First-principles data

Calculations on cubic Al₃N₄Y [Pm3̄m] with LC-ωPBE (remark: doubtful: it includes the strain energy of another functional's geometry) yield an alloy formation enthalpy from the Fm3̄m parent compounds YN and AlN of 514.8 meV/atom.
With LC-ωPBE, we obtain for tetragonal AlN₂Y [P4/mmm] (remark: doubtful: it includes the strain energy of another functional's geometry) an alloy formation enthalpy from the Fm3̄m parent compounds YN and AlN of 548.6 meV/atom.